DFT results

We ran r2SCAN+rVV10 on a neutral Se atom on P's site in unpassivated clean InP(110) surface (1.47 nm² supercell) and found that its Bader charge of the Se atom (in the top atomic layer) is -0.82 e, its Bader charge of the Se atom (in the second atomic layer) is -0.87 e, its Bader charge of the Se atom (in the third atomic layer) is -0.89 e, its Bader charge of the Se atom (in the fourth atomic layer) is -0.88 e and its Bader charge of the Se atom (in the sixth atomic layer) is -0.87 e.